Calculated properties

formula & system & functional & remark & IR intensity per cell with the field normal to the surface [km/mol] \\
\hline
clean Si(111)-2×2 with adatoms & band of the Si-H stretch of SiH bonded to four Si (one mode per cell) at the reacting site after the step Si2H6(g) → Si2H5* + H* (at an adatom and the nearest rest atom (bare Si and bare Si)), supercell cross-section 1.5 nm² & rev-vdW-DF2 & not checked against measurements; the product may have lower forms & 45 \\
α-cristobalite SiO2(101) surface with 4.9 single silanol groups per nm² & band of the Hf-O stretch of OH bonded to Hf (the higher in wavenumber of 2 such; one mode per cell) at the reacting site after the step Hf-O-H* + SiCl4 → Hf-O-SiCl3* + HCl (earlier: HfCl4 binds at O-H and loses Cl as HCl, then H2O replaces the grafted group's Cl with OH, releasing HCl (three times)), supercell cross-section 1.6 nm² & rev-vdW-DF2 & not checked against measurements; the product may have lower forms & 11 \\
hydroxylated α-Al2O3(0001) with a bridging OH density of 15.3 nm⁻² & band of the bend of OH bonded to two Al (the higher in wavenumber of 2 such; 21 modes per cell), supercell cross-section 1.4 nm² & DFT (PBEsol) & not checked against measurements & 210 \\
NH2/NH-terminated β-Si3N4(0001) (6.0 NH2 nm⁻², 6.0 NH nm⁻²) & band of the rock of NH2 bonded to Si (2 modes per cell) at the reacting site before the step N-H* + SiMe3Cl → N-SiMe2Cl* + CH4, supercell cross-section 1.5 nm² & r²SCAN+rVV10 & not checked against measurements; less sure, as it couples to atoms that were held & 5.4 \\